DFT results

formula & space group & functional & remark & largest on-site spin moment [μ_B] \\
\hline
tetragonal CdCuF$_4$ & P4/mmm & WC & not the ground state; doubtful: a missing or small moment may come from starting with too little spin, or none & 0.000 \\
tetragonal Y$_5$Mn$_2$Fe$_8$ & I4$_1$/a & GGA-PBE & - & 1.880 \\